Computed values

Formula; Symmetry; Case; Theory; Remark; Top optical phonon [cm⁻¹]
cubic Ba2CrSbO6; Fm-3m, #225; +1.5% biaxial (111) strain at constant perpendicular cell length; DFT-HSE06; without LO-TO splitting; 730